Computed values

crystal & space group & system & method & remark & result \\
\hline
scheelite-type HfGeO4 & - & Sb(Ge) & r²SCAN with HSE06 band edges & further charges may be stable & transition level (+/-) above Ev 4.15 eV; transition level (+/-) below Ec 2.06 eV \\
RbMoO3(IO3) & Pna21 & O(i) & r²SCAN with HSE06 band edges & - & double donor level (2+/+) above Ev 1.42 eV; double donor level (2+/+) below Ec 2.34 eV; donor level (+/0) above Ev 1.70 eV; donor ionization energy (+/0) 2.06 eV; transition level (0/2-) above Ev 2.28 eV; transition level (0/2-) below Ec 1.47 eV \\
ordered Hf0.875Zr0.125O2 & P1 & Al(Hf), site 1a at 0.53 0.03 0.56 & HSE06 & - & transition level (+/-) above Ev 1.27 eV; transition level (+/-) below Ec 4.63 eV \\
Ba2GeAs2 & P21/c & O(As), site 4e at 0.24 0.6 0.66 & HSE06 & - & transition level (+/-) above Ev 0.51 eV; transition level (+/-) below Ec 0.40 eV \\